Computed values

| crystal | symmetry | case | theory | result | observed |
|---|---|---|---|---|---|
| alpha-Sr3P2O8 | R-3m | (0001)-plane biaxial strain: +0.8% | DFT-LDA | mean electron mass 0.45 m_e | - |
| AgInTe2 (silver indium telluride) | R-3m | - | r²SCAN | density 7.289 g/cm³; mean distance to the nearest neighbour 3.000 Å; lattice constant a 4.255 Å; lattice constant c 20.83 Å; shortest distance from Ag to another atom 2.992 Å | AgInTe2 (chalcopyrite, I-42d): density = 6.12 g/cm³ (X-ray) |